Relaxed structures from a DFT study of an O vacancy near the interface of amorphous Al2O3 on β-Ga2O3(-201)

They can include metastable forms and reference structures, such as a clean host or a free molecule. Learned potentials proposed many of the starting structures, and made any amorphous part.

A periodic cell (Al48Ga60O161, charge -1, net moment 1 μB), relaxed in HSE06:
269
Lattice="10.5862 0 0 0.3246 10.5813 0 0 0 25.3893" pbc="T T T"
Al 0.466 9.933 0.028
Ga 5.971 8.683 0.112
Ga 3.678 6.652 0.217
Ga 7.835 0.142 0.419
Ga 9.876 2.246 0.352
Ga 1.688 4.229 0.443
O 3.379 4.849 0.799
O 5.452 6.942 0.759
O 7.61 9.073 1.019
O 0.988 2.659 1.064
O 6.212 4.005 1.149
O 0.402 5.513 1.058
O 4.768 9.951 1.096
O 9.593 0.462 1.168
O 3.887 1.902 1.234
O 8.394 6.129 1.159
O 6.654 1.426 1.253
O 2.616 7.691 1.28
O 10.49 8.498 1.312
O 1.848 10.425 1.311
O 8.818 3.372 1.413
Ga 6.454 5.884 2.008
Ga 4.34 3.757 2.078
Ga 2.076 1.599 2.232
Ga 1.043 7.188 2.246
Ga 8.69 8.025 2.188
Ga 3.218 9.274 2.163
Ga 5.069 0.788 2.42
Ga 7.271 2.887 2.479
Ga 9.379 4.944 2.477
Ga 10.841 10.108 2.63
O 2.755 3.217 3.137
O 4.936 5.311 3.099
O 7.119 7.362 3.147
O 3.321 0.385 3.301
O 5.508 2.515 3.337
O 9.89 6.72 3.262
O 7.667 4.625 3.351
O 2.076 6.033 3.428
O 4.295 8.184 3.425
O 1.496 8.834 3.399
O 0.62 1.081 3.471
O 9.255 9.447 3.463
O 6.456 10.25 3.522
O 8.32 1.75 3.615
O 10.521 3.927 3.571
Ga 3.791 6.488 3.962
Ga 5.991 8.53 4.031
Ga 1.661 4.359 4.072
Ga 7.787 0.091 4.188
Ga 10.008 2.263 4.155
Ga 9.75 6.894 5.14
Ga 3.221 0.518 5.168
Ga 5.389 2.628 5.204
Ga 7.571 4.741 5.198
Ga 1.415 8.948 5.238
O 4.923 0.938 5.742
O 9.26 5.219 5.734
O 0.846 7.292 5.747
O 3.096 9.422 5.747
O 7.09 3.059 5.754
O 1.496 4.49 5.941
O 6.401 5.926 5.931
O 3.672 6.602 5.874
O 5.908 8.703 5.946
O 2.084 1.713 5.975
O 9.878 2.39 6.006
O 4.233 3.824 5.952
O 8.612 8.066 6.033
O 10.839 10.181 5.969
O 7.693 0.202 6.054
Ga 4.839 5.368 6.95
Ga 7.032 7.414 6.929
Ga 0.528 1.156 6.994
Ga 8.121 2.039 7.042
Ga 2.685 3.256 6.982
Ga 10.296 4.154 6.994
Ga 1.898 6.235 6.964
Ga 4.099 8.343 6.964
Ga 9.325 9.614 6.962
Ga 6.267 10.476 7.049
O 9.333 0.782 8.011
O 6.552 1.475 8.013
O 0.924 2.91 8.006
O 8.736 3.59 8.018
O 3.104 5.025 7.999
O 0.34 5.68 8.003
O 5.285 7.118 7.982
O 2.521 7.784 7.959
O 4.693 9.893 7.988
O 1.545 0.069 8.225
O 3.727 2.195 8.222
O 5.897 4.327 8.218
O 8.075 6.436 8.221
O 10.273 8.542 8.229
Ga 3.235 0.519 8.78
Ga 5.4 2.662 8.806
Ga 7.577 4.766 8.817
Ga 9.771 6.865 8.796
Ga 1.393 8.967 8.788
Ga 7.329 9.393 9.527
Ga 9.197 0.883 9.882
Ga 0.793 3.043 9.87
Ga 2.991 5.155 9.873
Ga 5.208 7.26 9.863
O 0.31 1.355 10.416
O 2.498 3.47 10.419
O 4.685 5.59 10.441
O 6.884 7.736 10.404
O 8.996 9.797 10.401
O 3.125 0.636 10.636
O 8.055 2.114 10.645
O 4.009 8.427 10.627
O 1.255 9.093 10.639
O 6.207 10.555 10.601
O 5.305 2.776 10.666
O 10.224 4.238 10.65
O 7.479 4.904 10.677
O 1.835 6.336 10.684
O 9.671 6.994 10.658
Ga 1.358 0.278 11.637
Ga 6.491 1.491 11.604
Ga 10.053 8.755 11.641
Ga 4.677 9.974 11.587
Ga 3.542 2.409 11.676
Ga 8.665 3.667 11.667
Ga 5.709 4.532 11.72
Ga 0.255 5.775 11.693
Ga 7.88 6.672 11.684
Ga 2.453 7.879 11.671
O 1.986 1.814 12.646
O 10.692 10.296 12.619
O 4.736 1.18 12.716
O 6.939 3.321 12.743
O 4.13 3.966 12.672
O 6.324 6.089 12.695
O 8.536 8.174 12.686
O 2.87 9.612 12.669
O 9.712 2.593 12.85
O 9.119 5.429 12.773
O 0.678 7.547 12.782
O 7.513 0.468 12.857
O 1.295 4.688 12.869
O 5.67 8.926 12.852
O 3.459 6.853 12.966
Ga 9.214 0.912 13.346
Ga 0.823 3.008 13.391
Ga 7.364 9.362 13.387
Ga 2.966 5.156 13.456
Ga 5.16 7.28 13.463
Al 2.795 9.737 14.431
Al 4.673 1.215 14.511
Al 6.89 3.386 14.532
Al 9.142 5.502 14.588
Al 0.557 7.652 14.587
O 4.446 10.164 14.949
O 6.296 1.77 15.009
O 1.297 0.245 15.149
O 8.546 3.884 15.084
O 0.189 5.986 15.119
O 9.089 0.989 15.187
O 0.741 2.91 15.222
O 5.671 4.534 15.216
O 2.158 8.245 15.156
O 7.267 9.497 15.245
O 2.88 5.046 15.267
O 8.021 6.678 15.325
O 5.345 7.377 15.312
O 3.531 2.31 15.363
O 9.989 8.762 15.403
Al 6.44 6.074 15.916
Al 1.86 1.712 16.004
Al 7.313 0.673 16.103
Al 4.063 3.901 16.102
Al 9.648 2.734 16.207
Al 5.572 9.06 16.154
Al 10.502 10.362 16.169
Al 1.367 5.166 16.443
Al 8.46 8.3 16.417
Al 2.337 8.32 16.955
O 5.646 0.125 17.06
O 0.11 1.375 17.124
O 7.979 2.258 17.07
O 10.493 4.177 17.184
O 8.721 10.21 17.231
O 1.508 6.793 17.346
O 6.756 8.086 17.334
O 3.948 9.047 17.252
O 2.662 4.191 17.434
O 6.924 5.256 17.395
O 2.604 1.032 17.543
O 1.038 9.461 17.453
O 5.096 3.522 17.67
O 9.311 7.199 17.704
Al 4.092 0.135 17.905
Al 6.976 3.409 18.08
Al 1.078 0.429 18.281
Al 8.205 5.955 18.354
Al 3.816 4.121 18.728
Al 0.328 7.426 18.685
Al 7.793 0.546 18.805
Al 10.217 4.114 18.911
O 8.466 4.266 18.969
Al 6.632 8.28 19.104
O 6.624 1.921 19.163
O 10.702 5.752 19.555
O 2.107 7.91 19.626
O 4.364 0.445 19.655
O 4.172 5.566 19.666
O 7.48 6.813 19.717
O 4.926 8.345 19.702
O 7.549 9.639 19.697
O 9.137 0.692 19.886
O 0.455 2.882 19.859
O 10.305 8.59 19.917
O 1.16 0.181 19.951
O 3.479 2.942 19.999
Al 3.612 7.182 20.113
Al 5.212 2.067 20.271
Al 1.93 3.07 20.819
Al 1.231 9.109 20.841
Al 4.415 9.715 20.787
Al 10.519 1.278 20.901
Al 9.058 9.612 20.859
O 5.802 3.718 20.968
Al 5.025 5.299 21.342
Al 0.32 5.821 21.303
Al 7.985 6.499 21.389
O 1.66 4.66 21.666
O 9.233 5.236 21.828
O 4.096 6.867 21.793
O 2.917 9.43 21.759
O 8.647 8.032 21.915
O 10.597 10.242 21.911
O 5.401 1.471 21.964
O 1.562 1.827 21.953
O 0.899 7.321 21.997
O 6.407 6.24 22.069
O 5.549 9.32 22.067
O 9.489 2.208 22.235
O 8.144 10.544 22.318
Al 6.16 0.068 22.743
Al 5.6 3.129 22.759
O 4.282 4.407 22.761
Al 5.485 7.651 22.817
Al 8.882 3.733 22.898
Al 9.261 0.644 23.215
Al 2.641 4.757 23.168
O 7.185 3.687 23.483
Al 3.104 9.41 23.551
Al 1.731 1.718 23.677
Al 0.978 7.369 23.729
Al 8.628 8.296 23.664
O 6.919 7.971 23.975
O 3.051 0.532 24.094
O 2.05 3.406 24.142
O 2.196 6.137 24.198
O 9.864 7.042 24.233
O 4.272 8.167 24.17
O 1.527 8.95 24.253
O 0.234 1.021 24.352
O 5.269 2.406 24.399
O 9.736 4.155 24.4
O 9.419 9.724 24.395
O 6.19 10.493 24.491
O 8.261 1.663 24.673
Al 4.489 0.961 25.147
Al 6.816 2.866 25.146
Al 9.585 5.658 25.295

A periodic cell (Al96Ga120O323, charge +2), relaxed in HSE06:
539
Lattice="10.9108 10.5813 0 -10.2616 10.5813 0 0 0 25.3893" pbc="T T T"
Al 0.463 9.934 0.022
Al 0.793 20.522 0.022
Ga -4.61 8.681 0.112
Ga 5.975 8.684 0.12
Ga 3.681 6.66 0.212
Ga 4.005 17.242 0.199
Ga -0.706 2.258 0.35
Ga -0.381 12.83 0.34
Ga 1.691 4.24 0.428
Ga -2.423 10.719 0.414
Ga 8.161 10.724 0.423
Ga 2.01 14.825 0.416
O 3.379 4.856 0.815
O -5.137 6.941 0.773
O 5.452 6.948 0.788
O 3.696 15.439 0.815
O -2.977 9.073 1.03
O 0.992 2.674 1.076
O 0.402 5.516 1.075
O 7.601 9.084 1.055
O -5.819 9.945 1.101
O 4.769 9.947 1.116
O 1.311 13.263 1.076
O -4.046 14.588 1.146
O 0.715 16.097 1.076
O -2.191 6.123 1.177
O -0.664 11.045 1.175
O 9.918 11.045 1.184
O -6.373 12.485 1.232
O 4.208 12.491 1.229
O 6.547 14.595 1.15
O -1.869 16.719 1.17
O 2.626 7.682 1.307
O -0.093 8.487 1.324
O -8.738 10.423 1.312
O 1.846 10.425 1.312
O -3.606 12.002 1.26
O 6.979 12.002 1.282
O 2.941 18.263 1.282
O 0.222 19.07 1.328
O -1.429 13.958 1.414
O -1.747 3.364 1.456
Ga -4.127 5.887 2.003
Ga -3.8 16.457 2.002
Ga -7.363 9.271 2.142
Ga -5.918 14.336 2.067
Ga 4.664 14.345 2.062
Ga 1.043 7.18 2.246
Ga -1.893 8.026 2.186
Ga 3.213 9.277 2.156
Ga -8.181 12.182 2.218
Ga 2.398 12.186 2.205
Ga 1.372 17.76 2.232
Ga -1.564 18.597 2.177
Ga -5.187 11.367 2.402
Ga 5.396 11.375 2.399
Ga -1.202 4.942 2.486
Ga -2.982 13.463 2.454
Ga 7.602 13.474 2.475
Ga -0.864 15.515 2.462
Ga 0.261 10.104 2.623
Ga 0.584 20.688 2.622
O 4.944 5.308 3.106
O -3.466 7.358 3.146
O 5.266 15.887 3.114
O 2.768 3.21 3.152
O 7.133 7.357 3.173
O 3.092 13.788 3.163
O -0.685 6.71 3.27
O -6.942 10.967 3.289
O 3.632 10.968 3.273
O -4.75 13.103 3.323
O 5.828 13.121 3.311
O -2.585 15.205 3.332
O -0.371 17.295 3.271
O -2.914 4.622 3.374
O 2.079 6.028 3.44
O -6.297 8.184 3.418
O 4.294 8.193 3.448
O 1.495 8.835 3.416
O 2.396 16.615 3.441
O 1.826 19.407 3.385
O 0.623 1.079 3.469
O 9.267 9.434 3.491
O -1.326 9.45 3.452
O -4.13 10.255 3.513
O 6.441 10.269 3.546
O 0.959 11.656 3.483
O -0.06 3.929 3.59
O -1.932 12.346 3.603
O 8.633 12.333 3.649
O 0.258 14.513 3.59
Ga 3.794 6.488 3.94
Ga 4.116 17.073 3.946
Ga -4.596 8.533 4.006
Ga 5.995 8.54 3.993
Ga -0.576 2.261 4.139
Ga 1.669 4.351 4.066
Ga -0.246 12.838 4.147
Ga 1.988 14.936 4.067
Ga -2.466 10.682 4.152
Ga 8.114 10.665 4.164
Ga -0.815 6.872 5.135
Ga -7.045 11.105 5.14
Ga 3.446 11.132 5.104
Ga 5.68 13.3 5.144
Ga -0.503 17.466 5.129
Ga -3.014 4.754 5.216
Ga -4.877 13.214 5.176
Ga -2.679 15.287 5.162
Ga 1.779 19.514 5.206
Ga 1.399 8.95 5.253
O 5.156 11.607 5.632
O -1.314 5.2 5.739
O 0.865 7.278 5.749
O -7.482 9.436 5.746
O -5.353 11.534 5.717
O -3.184 13.637 5.748
O -1.024 15.814 5.741
O 3.091 9.45 5.751
O 7.385 13.643 5.758
O 1.159 17.892 5.755
O 1.506 4.485 5.938
O 3.692 6.612 5.862
O -4.704 8.694 5.897
O 5.953 8.726 5.943
O -6.036 14.402 5.93
O 1.814 15.082 5.939
O -3.887 16.46 5.863
O 3.994 17.19 5.862
O 0.626 20.783 5.911
O -0.719 2.374 5.998
O -4.162 5.941 5.967
O -1.955 8.041 5.963
O 0.232 10.16 6.001
O -2.558 10.828 5.998
O -8.173 12.303 5.954
O 2.369 12.315 5.974
O -0.388 12.977 5.999
O 4.538 14.446 5.952
O 7.977 10.712 6.062
O -1.647 18.639 6.061
Ga 7.02 7.314 6.825
Ga 6.133 10.61 6.834
Ga 4.822 5.346 6.928
Ga -6.464 8.348 6.936
Ga 4.104 8.346 6.935
Ga 9.421 9.618 6.863
Ga 2.228 16.817 6.95
Ga 0.55 1.173 6.973
Ga 2.69 3.251 6.968
Ga -0.289 4.148 6.989
Ga 1.901 6.232 6.961
Ga -3.516 7.482 6.957
Ga -1.339 9.58 6.985
Ga -4.314 10.476 6.972
Ga 0.829 11.718 7
Ga -2.145 12.599 7.012
Ga 8.435 12.618 7.026
Ga 3 13.844 6.989
Ga 0.032 14.73 6.982
Ga 5.182 15.972 6.956
O 5.322 7.139 7.938
O 2.85 18.369 7.939
O 0.921 2.902 7.989
O -1.854 3.562 8.021
O 3.115 5.031 7.982
O 0.355 5.662 8.006
O -5.304 7.119 7.977
O 2.552 7.787 7.958
O -3.116 9.226 7.993
O -5.861 9.891 7.972
O 4.784 9.9 7.957
O 9.632 11.329 7.968
O -0.931 11.363 8.006
O -3.706 12.027 8
O 6.857 11.984 7.976
O 1.245 13.497 8.001
O -1.533 14.17 7.998
O 3.425 15.612 7.995
O 0.651 16.272 7.986
O -2.49 6.416 8.223
O -0.296 8.521 8.224
O 1.902 10.638 8.213
O -8.71 10.652 8.202
O -6.53 12.772 8.204
O 4.07 12.754 8.19
O -4.368 14.903 8.193
O 6.229 14.882 8.213
O -2.209 17.035 8.19
O 0 19.141 8.198
Ga -3.007 4.762 8.813
Ga -0.801 6.852 8.799
Ga 1.396 8.963 8.779
Ga -7.007 11.086 8.756
Ga 3.589 11.079 8.77
Ga -4.849 13.224 8.783
Ga 5.738 13.217 8.799
Ga -2.689 15.347 8.784
Ga -0.504 17.459 8.769
Ga 1.722 19.551 8.756
Ga -5.395 7.255 9.844
Ga 5.179 7.288 9.813
Ga 9.499 11.495 9.833
Ga 0.794 3.043 9.856
Ga 2.994 5.159 9.86
Ga -3.23 9.363 9.857
Ga -1.059 11.48 9.862
Ga 1.116 13.629 9.862
Ga 3.31 15.742 9.865
O 6.899 7.632 10.342
O 9.105 9.777 10.329
O 0.295 1.351 10.373
O 2.497 3.473 10.385
O 4.691 5.61 10.4
O -3.709 7.682 10.418
O -1.537 9.8 10.409
O 0.636 11.939 10.393
O 2.819 14.057 10.393
O 5.004 16.174 10.424
O -0.364 4.236 10.63
O -6.558 8.444 10.614
O 4.032 8.458 10.63
O 1.277 9.097 10.637
O -4.393 10.573 10.609
O -7.138 11.219 10.615
O 3.459 11.23 10.623
O -2.222 12.679 10.624
O 8.353 12.677 10.643
O -4.96 13.361 10.645
O -0.043 14.819 10.647
O -0.585 17.576 10.639
O 1.61 19.661 10.614
O -3.114 4.883 10.678
O 1.841 6.343 10.666
O -0.906 6.99 10.663
O 6.195 10.577 10.721
O 5.613 13.351 10.657
O -2.772 15.456 10.65
O 2.163 16.927 10.685
Ga 7.44 9.286 10.819
Ga -5.935 9.994 11.626
Ga -8.9 10.884 11.615
Ga 1.667 10.872 11.629
Ga -3.782 12.107 11.646
Ga -1.596 14.202 11.638
Ga -0.083 19.319 11.624
Ga -1.911 3.659 11.654
Ga 0.263 5.77 11.684
Ga -2.69 6.638 11.72
Ga 2.462 7.876 11.663
Ga -0.498 8.737 11.674
Ga 4.595 10.023 11.679
Ga 6.782 12.171 11.709
Ga -6.729 13.002 11.656
Ga 3.844 13.016 11.673
Ga -4.576 15.112 11.697
Ga 6.019 15.132 11.714
Ga 0.587 16.349 11.689
Ga -2.37 17.131 11.674
Ga 2.825 18.46 11.651
O 8.354 8.353 12.408
O 0.115 10.3 12.617
O -8.288 12.412 12.611
O 2.293 12.409 12.618
O -6.147 14.561 12.638
O 0.444 20.882 12.597
O -4.267 6.08 12.698
O -2.061 8.185 12.661
O -7.719 9.615 12.656
O 2.882 9.627 12.677
O -5.535 11.766 12.706
O -3.328 13.894 12.723
O 7.243 13.874 12.747
O 4.442 14.566 12.651
O -3.942 16.658 12.676
O -0.874 2.577 12.826
O 1.299 4.687 12.848
O -1.468 5.42 12.767
O 0.692 7.55 12.787
O -4.901 8.919 12.831
O 5.718 8.913 12.821
O -2.741 11.033 12.832
O 7.855 10.995 12.821
O 5.033 11.785 12.751
O -0.553 13.167 12.833
O -1.145 16.063 12.774
O 0.949 18.136 12.798
O 3.472 6.856 12.949
O 1.617 15.271 12.862
O 3.785 17.441 12.96
Ga 0.816 3.014 13.391
Ga -3.22 9.36 13.422
Ga -1.048 11.487 13.356
Ga 9.552 11.485 13.356
Ga 1.138 13.593 13.399
Ga 2.961 5.163 13.46
Ga -5.423 7.284 13.474
Ga 5.167 7.272 13.469
Ga 3.284 15.746 13.469
Ga 7.335 9.389 13.568
Al -7.8 9.743 14.432
Al 2.792 9.74 14.454
Al -5.595 11.798 14.52
Al -3.372 13.972 14.531
Al -1.445 5.508 14.595
Al 0.56 7.655 14.608
Al 4.98 11.803 14.558
Al 7.215 13.966 14.558
Al -1.12 16.095 14.606
Al 0.877 18.238 14.624
O 4.46 10.146 14.936
O -6.144 10.16 14.926
O 6.625 12.333 14.995
O -3.967 12.351 14.983
O -2.032 3.886 15.059
O 0.191 5.985 15.11
O -8.974 10.842 15.129
O 1.624 10.839 15.146
O -1.713 14.476 15.055
O 0.513 16.569 15.121
O 0.734 2.918 15.213
O 2.161 8.248 15.168
O -1.178 11.569 15.185
O 9.399 11.557 15.185
O 1.055 13.499 15.219
O -4.59 15.127 15.199
O 5.992 15.115 15.218
O 2.476 18.835 15.16
O 2.88 5.053 15.262
O -2.572 6.684 15.313
O -5.245 7.381 15.313
O 5.356 7.392 15.309
O -3.323 9.5 15.257
O 7.266 9.502 15.342
O 3.201 15.632 15.271
O -2.248 17.294 15.292
O -0.605 8.767 15.403
O -6.737 12.9 15.353
O 3.842 12.899 15.382
O -0.301 19.356 15.398
Al -4.148 6.08 15.927
Al -3.815 16.66 15.914
Al -8.408 12.303 16.005
Al 2.164 12.302 16.025
Al -2.962 11.273 16.118
Al -6.2 14.489 16.105
Al 4.382 14.49 16.12
Al -0.94 2.758 16.213
Al -5.023 9.064 16.167
Al 5.542 9.058 16.214
Al -0.099 10.367 16.182
Al 10.504 10.376 16.171
Al 7.625 11.299 16.168
Al -0.624 13.328 16.209
Al -2.132 8.302 16.431
Al 1.366 5.172 16.453
Al 8.459 8.318 16.482
Al 1.689 15.752 16.46
Al 2.323 8.327 16.979
O -4.632 10.723 17.043
O -2.297 12.869 17.032
O 8.287 12.883 17.034
Al 2.657 18.912 16.971
O 0.103 1.389 17.116
O 5.94 10.73 17.068
O 0.427 11.968 17.121
O -0.097 4.184 17.184
O -6.641 9.059 17.25
O -1.876 10.225 17.24
O 0.224 14.764 17.184
O 1.493 6.797 17.346
O -3.839 8.089 17.339
O 3.936 9.06 17.267
O 8.707 10.233 17.272
O 1.818 17.385 17.342
O 2.664 4.197 17.429
O -3.657 5.258 17.396
O 6.741 8.09 17.366
O 2.985 14.782 17.442
O -3.315 15.842 17.379
O 1.358 20.063 17.441
O 1.026 9.476 17.453
O -7.664 11.624 17.539
O 2.913 11.624 17.559
O -1.283 7.199 17.706
O -5.162 14.119 17.664
O 5.42 14.107 17.677
O -0.957 17.782 17.717
Al -6.176 10.729 17.909
Al 4.398 10.736 17.934
Al -3.285 13.99 18.077
Al 7.298 13.998 18.09
Al -9.191 11.026 18.285
Al 1.383 11.02 18.295
Al -2.379 5.949 18.365
Al -2.053 16.525 18.373
Al 3.817 4.126 18.73
Al 0.318 7.416 18.697
Al 4.14 14.704 18.74
Al 0.656 17.994 18.706
Al -2.477 11.105 18.833
Al -0.372 4.106 18.917
Al 8.106 11.098 18.867
Al -0.049 14.681 18.915
O -2.123 4.258 18.974
O -1.8 14.834 18.974
Al -3.963 8.265 19.115
Al 6.619 8.259 19.141
O -3.637 12.493 19.15
O 6.953 12.491 19.16
O 0.105 5.745 19.559
O 2.101 7.906 19.622
O 0.432 16.322 19.557
O 2.426 18.487 19.618
O 4.17 5.567 19.674
O -3.109 6.802 19.724
O -5.667 8.341 19.71
O 4.915 8.341 19.724
O -3.046 9.624 19.713
O 7.539 9.616 19.737
O -5.898 11.024 19.657
O 4.687 11.025 19.677
O 4.496 16.148 19.674
O -2.786 17.375 19.733
O 0.455 2.871 19.858
O -0.286 8.581 19.925
O -1.126 11.26 19.899
O 9.455 11.259 19.924
O 0.78 13.447 19.854
O 0.043 19.164 19.927
O -9.108 10.758 19.952
O 1.482 10.752 19.959
O -6.78 13.521 19.994
O 3.807 13.518 20.003
Al 3.6 7.178 20.131
Al 3.93 17.761 20.124
Al -5.046 12.645 20.269
Al 5.54 12.646 20.279
Al 1.933 3.064 20.814
Al 1.227 9.101 20.845
Al -6.174 9.714 20.79
Al 4.406 9.712 20.805
Al 2.256 13.639 20.814
Al 1.558 19.689 20.84
Al -0.063 1.272 20.914
Al -1.53 9.595 20.871
Al 9.065 9.59 20.885
Al 0.258 11.848 20.909
O -4.457 14.296 20.966
O 6.13 14.296 20.968
Al 5.025 5.295 21.345
Al 0.319 5.813 21.307
Al 5.35 15.878 21.343
Al 0.644 16.389 21.306
Al -2.603 6.487 21.397
Al -2.278 17.064 21.405
O 1.66 4.653 21.665
O 1.983 15.229 21.663
O -1.35 5.228 21.845
O -6.499 6.86 21.806
O 4.088 6.858 21.812
O -7.675 9.422 21.758
O 2.908 9.417 21.769
O -1.026 15.807 21.84
O -1.938 8.02 21.922
O 0.01 10.232 21.924
O -1.611 18.598 21.926
O 0.342 20.812 21.93
O 1.562 1.823 21.953
O 0.903 7.31 22.003
O -4.855 12.048 21.964
O 5.74 12.05 21.974
O 1.887 12.399 21.952
O 1.229 17.886 22.001
O -4.182 6.235 22.076
O 6.404 6.236 22.085
O -5.055 9.317 22.086
O 5.529 9.318 22.099
O -0.771 12.781 22.244
O -1.095 2.201 22.254
O -2.444 10.526 22.333
O 8.147 10.519 22.349
Al -4.105 10.643 22.746
O 4.285 4.4 22.764
Al -5.105 7.641 22.819
Al 5.481 7.64 22.829
Al 6.483 10.643 22.756
Al -4.659 13.708 22.751
Al 5.93 13.712 22.756
O 4.611 14.985 22.766
Al -1.699 3.73 22.908
Al -1.375 14.307 22.9
Al 2.644 4.756 23.162
Al -1.001 11.217 23.213
Al 9.59 11.219 23.221
Al 2.968 15.333 23.158
O -3.398 3.69 23.488
Al -7.484 9.402 23.547
O -3.073 14.267 23.484
Al 3.103 9.398 23.556
Al 1.732 1.716 23.674
Al 0.975 7.362 23.733
Al -1.962 8.294 23.665
Al 2.057 12.293 23.67
Al 1.3 17.945 23.729
Al -1.637 18.884 23.666
O -3.67 7.966 23.984
O 6.919 7.971 23.993
O 2.051 3.405 24.143
O -7.215 11.105 24.096
O 3.374 11.104 24.099
O 2.379 13.981 24.141
O 2.19 6.123 24.218
O -0.724 7.039 24.245
O -6.325 8.147 24.185
O 4.266 8.148 24.197
O 2.507 16.697 24.216
O -0.399 17.628 24.245
O 1.528 8.939 24.269
O 1.851 19.523 24.262
O 0.235 1.024 24.366
O -0.855 4.139 24.432
O -1.17 9.722 24.408
O 9.415 9.726 24.42
O 0.562 11.603 24.362
O -4.994 12.987 24.397
O 5.594 12.993 24.405
O -0.52 14.732 24.412
O -4.396 10.491 24.501
O 6.193 10.495 24.512
O -2.001 12.247 24.683
O 8.582 12.255 24.699
Al -5.777 11.546 25.133
Al 4.808 11.552 25.134
Al -3.446 13.447 25.128
Al 7.14 13.457 25.135
Al -1.001 5.66 25.304
Al -0.684 16.243 25.292
